{"compound": "HfZrMoZn (110)", "space_group": "F-43m, No. 216", "system": "7.0-Å-thick slab", "method": "HSEsol+SOC", "calculated band gap [eV]": 0.00}
{"compound": "ScZr3In3", "space_group": "P6_3/m, No. 176", "method": "HISS", "calculated band gap [eV]": 0.00}